Compound, Space group, System, Theory, Result
interstitial C at the Σ5 (210)[001] symmetric tilt grain boundary in L12 Al3Sc, -, 0.89 solute atoms per nm², r²SCAN, "nearest-neighbour C–Al spacing (minimum) 2.03 Å; nearest-neighbour C–Sc spacing (minimum) 2.24 Å; GB expansion along the plane normal, referenced to the clean GB 0.03 Å"
CuAl2, "I4/mcm, tetragonal", "pair of substitutional titanium (replacing aluminum) and interstitial carbon atoms, θ phase structure, 96-site supercell, 2.07 Å apart, sharing 3 host neighbours, C beside 4 Al", r²SCAN, nearest C–Al separation 1.95 Å